Calculated properties

Cu4Cd2Si2Te3S5 (space group Pm) was studied in GGA-PBEsol, where its mixing energy relative to Cu2CdSiS4 and Cu2CdSiTe4 in the Pmn21 structure equals 51.69 meV per atom.